compound; space group; case; theory; remark; Ev(InP) − Ev at the HSE06 level [eV]; lower of the electron and hole barriers from InP (HSE06, most stable facet) [eV]
orthorhombic VLa₃O₆; Cmc2₁; (110) surface plane; band alignment (HSE06, as a correction to r2SCAN); about 0.8 eV more on a face of like energy; -2.47; -2.47